Calculated properties

At the rev-vdW-DF2//r2SCAN+rVV10 level, CoSi2(111) with an Si-Co-Si surface trilayer, originally bare, with an adsorbed O density of 8.2 atoms nm⁻² (simulation cell with a 1.10 nm² cross-section parallel to the surface) (remark: a rebuilt layer, which a real surface needn't reach) shows a work function of 5.49 eV and a change in work function from the unmodified surface of 0.19 eV.

According to HSE06 hybrid DFT, the point defect S_Se in MgZn7Se8 (F-43m, cubic) (ordered alloy, 16e site, 3 Zn + 1 Mg neighbours at a mean 2.47 Å) has an only stable charge of 0.00 e.

At the HISS level, a Si dangling bond (backed by three C) with Al in place of the Si near the interface of SiO2 on the polar faces of 4H-SiC (0.8 Å into the 4H-SiC from interface 1, the Si face, (0001), of 4H-SiC against SiO2) (remark: one site in one model; shallow levels aren't counted) shows a stable charge across the gap of 4H-SiC of 0.00 e.

According to LC-ωPBE-D3(BJ)/SMD//B3LYP-D4, the aqueous cleavage of the Sn-O bond of Sn(OH)3-OGa(OH)2(H2O) (a cluster model of an oxide of In, Ga, Zn or Sn, such as IGZO or ITO) by oxalic acid (3 further explicit waters, etchant at 1 mol/L, a path on which the metal first binds the new group) (remark: this method missed its lab check; includes the metal's uptake of water; the metal may hold too few waters; forms with a further bridge, which can be much lower, were left out) has a Gibbs energy of the reactant complex relative to the separated reactants (25 °C) of -75.4 kJ/mol, a Gibbs energy of the first transition state relative to the separated reactants (Sn-O forms, 25 °C) of -53.5 kJ/mol, a Gibbs energy of the second transition state relative to the separated reactants (Sn-O forms, 25 °C) of -59.6 kJ/mol and a Gibbs energy of the second intermediate relative to the separated reactants (with the bond whole and a new group other than water on the metal, 25 °C) of -127.3 kJ/mol.

According to r2SCAN+rVV10 on rescaled rev-vdW-DF2 geometries, Mo(111) with one Mo atom 0.7 Å below the surface replaced by Ti (remark: the same calculation in rev-vdW-DF2 missed its lab check on pure metals) has a substitution energy (Ti taken from solid Ti, Mo returned to solid Mo) of -0.42 eV and a segregation energy (from the like site 5.2 Å deep, negative if this site is favored) of 0.15 eV.

According to r2SCAN meta-GGA, the B_Ga-F_i associate in α-GaN (charge -1, C3v symmetry, atom: the defect's B, with 1 F and 3 N as neighbours) has a single-atom (Einstein) wavenumber (stiffest axis, with all other atoms held) of 1001 cm-1, a single-atom (Einstein) wavenumber (middle axis, with all other atoms held) of 646 cm-1 and a single-atom (Einstein) wavenumber (softest axis, with all other atoms held) of 634 cm-1.

According to DFT (PBEsol), the band of the Si-N stretch of NH2 bonded to Si (one mode per cell) at the reacting site after the step NH3(g) → NH2* + H* (at the two atoms of one dimer (bare Si and bare Si)) on Si(001)-2×1 surface without adsorbates (cell covering 2.4 square nanometres) (remark: the product may have lower forms) has a mean length of the stretching bonds of 1.728 Å.

According to rev-vdW-DF2, the bond scission of adsorbed Al(C2H5)2Cl that gives Al(C2H5)Cl* and C2H5* on the Al-terminated (100) surface of NiAl (remark: this method puts whole depositions too far uphill) has a reaction energy (each species adsorbed separately) of -0.53 eV.

At the RPBE at r2SCAN's lattice level, the Cu_Ga-Li_i associate in ZB GaAs (charge -1, C3v symmetry, local vibrational mode: the 2nd highest of 2, 2-fold degenerate) shows a harmonic wavenumber (64-site cell, one k-point) of 348 cm-1.

At the r2SCAN meta-GGA level, the Al_Si-P_Si associate in 4H-SiC (4H polytype, charge 0, on the Si site with 4 C at 1.88 to 1.89 Å, atom: C with 1 P at 1.77 Å, 2 Si at 1.88 to 1.89 Å and 1 Al at 2.01 Å, 1.8 Å from the defect) shows a Bader charge of C (ground state) of -2.55 e and a change in the Bader charge of C (from the perfect crystal) of 0.18 e.

At the rev-vdW-DF2 level, adsorbed CoCl on CoSi(100) (mixed Co/Si termination, I precoverage 5.1 nm⁻²) (1.17 nm² of surface per periodic cell) (remark: the search may have missed a lower arrangement of the layer) shows a shortest bond from adsorbate Co to surface Si of 2.22 Å, a shortest bond from adsorbate Co to surface Co of 2.61 Å, a shortest bond from adsorbate Cl to surface Co of 2.22 Å and a Co-Cl bond length within the adsorbate of 2.33 Å.

According to PBEsol + harmonic transition-state theory on rescaled r2SCAN geometries and vibrations, P migration by the interstitial mechanism in Pt (Fm-3m) (under 1 bar of P2, as if the solution stayed dilute and no compound formed) (remark: not checked against measurements; run without spin, though r2SCAN would give the crystal moments; the small cell strains the saddle, raising its energy) has a log10 of the permeability in atoms/(m s) (400 °C) of 10.7 and a log10 of the permeability in atoms/(m s) (800 °C) of 13.4.